Calculated properties

hexagonal Co (cobalt) (P63/mmc), (0001) cleavage through a layer of substitutional V on Co sites, 4.78 V atoms/nm² (1 per 4 primitive surface cells), charge-neutral supercell, cleaved between atomic layers 1.98 Å apart by PBEsol (remark: this method missed its lab check) -> relaxed ΔW_sep per V atom (bulk-to-surface E_seg, negative if embrittling) 0.22 eV, relative change in relaxed cleavage energy compared with the pristine crystal 3.4 %
cubic Cu (copper) (Fm-3m), (111) cleavage through a layer of substitutional V on Cu sites, 4.52 V atoms/nm² (1 per 4 primitive surface cells), charge-neutral supercell, cleaved between atomic layers 2.06 Å apart by r2SCAN+rVV10 on r2SCAN geometries (remark: the same calculation in r2SCAN missed its lab check) -> relaxed ΔW_sep per V atom (bulk-to-surface E_seg, negative if embrittling) 0.04 eV, relative change in relaxed cleavage energy compared with the pristine crystal 0.8 %